Computed values

Within r2SCAN, InBi [C2/m] is found to have a theoretical density of 8.991 g/cc and a mean NN distance of 3.130 Å.